[PBE+D3] indium monoantimonide (InSb), slab cut parallel to the (101̄0) plane, about 12 Å thick, with bismuth in place of the outermost antimony: electron affinity χ = 3.62 eV
[r²SCAN] Ga₈Te₃SeS₄, freestanding sheet (remark: doubtful): electron affinity χ = 3.64 eV
[GGA-PBEsol] InGaAlSb₃ (space group Imm2, orthorhombic), (1 0 0) slab, 8.9 Å thin film: electron affinity χ = 4.02 eV
[GGA-PBE] GaAlB₂N₄ (space group Cm, monoclinic), (0 1 0) slab, 5.7 Å thin film: electron affinity χ = 2.88 eV
[DFT-LDA] cadmium dichloride (CdCl₂) (space group R3̄m, rhombohedral), freestanding sheet, 1-layer: electron affinity χ = 4.40 eV
[PBE+D3(BJ)] ordered Zn₀.₅Hg₀.₅Te (space group R3m, rhombohedral), (112̄0) slab, 11.3 Å thin film: electron affinity χ = 4.21 eV
[r²SCAN] trisodium orthovanadate (Na₃VO₄) (space group I4̄2m, tetragonal), (1 0 0) slab, 12.5 Å thin film: electron affinity χ = 2.67 eV
[GGA-PBEsol] indium(II) sulfide (InS), P atom occupying a S lattice site (PS) in a sheet, 5.56% P doping: electron affinity χ = 5.78 eV
[r2SCAN+D3(BJ)] lithium zinc phosphide (LiZnP) (space group F4̄3m, cubic), (1 1 0) slab, 10.2 Å thin film: electron affinity χ = 2.81 eV
[r²SCAN] BiSbTeSe₂, freestanding sheet (remark: doubtful): electron affinity χ = 4.74 eV
[DFT-LDA] Na3SbS4 (space group I-43m), (001) surface, 17.8 Å film: electron affinity χ = 4.34 eV
[PBE+D3] GaAlS₃ (space group C2/m, monoclinic), (0 0 1) slab, 6.8 Å thin film: electron affinity χ = 4.59 eV
[PBE+D3(BJ)] WMoS₃Se (space group Cm, monoclinic), freestanding sheet, 2 monolayers (remark: doubtful): electron affinity χ = 4.56 eV
[GGA-PBEsol] Hg₂ZnSSe₂ (space group Cm, monoclinic), (0 1 0) slab, 6.3 Å thin film: electron affinity χ = 4.53 eV
[WC] digallium tetrachloride (GaCl₂) (space group Pnna, orthorhombic), (0 0 1) slab, 14.2 Å thin film: electron affinity χ = 3.16 eV
[r²SCAN] brookite (titanium(IV) oxide), (0 1 0) slab, 4.6 Å thin film: electron affinity χ = 4.61 eV [experiment: TiO2 (phase not stated): electron affinity 4 eV]
[GGA-PBEsol] In5PAs4 (space group R3m), (11-20) surface, 4.3 Å film: electron affinity χ = 3.62 eV
[PBE+D2] GeSb₂Se₂Te₂ (space group R3m, rhombohedral), freestanding sheet, 1-layer (remark: doubtful): electron affinity χ = 5.28 eV
[GGA-PBEsol] Ga₃Al₂As₃Sb₂ (space group R3m, rhombohedral), (112̄0) slab, 6.2 Å thin film: electron affinity χ = 4.92 eV
[DFT-LDA] YZnAsO (space group P4/nmm, tetragonal), (1 0 0) slab, 7.9 Å thin film: electron affinity χ = 2.97 eV
[DFT-LDA] GeTiO3 (space group R-3), sheet, 2 layers: electron affinity χ = 4.21 eV
[DFT-LDA] wurtzite cadmium monosulfide, (101̄0) slab, 10.7 Å thin film: electron affinity χ = 4.71 eV [experiment: CdS (P63mc): electron affinity 4.5 eV]
[r²SCAN] Mo₄TeS₃Se₄, freestanding sheet (remark: doubtful): electron affinity χ = 3.86 eV
[optB86b-vdW] CuPt-ordered InGaSb2 (space group R3m), (11-20) surface, 8.9 Å film: electron affinity χ = 4.10 eV